{"compound": "bilayer of α-In2Se3-type In2S3, top layer fourfold side down and bottom layer fourfold side up, sliding from AcBbA BcCaB to AcBbA CaAbC stacking", "system": "at -2% biaxial strain, sites lettered from the bottom, anions in capitals", "method": "optB86b-vdW", "remark": "not checked against measurements", "C11 (2D, monolayer) [N/m]": 86.3, "C12 (2D, monolayer) [N/m]": 37.5}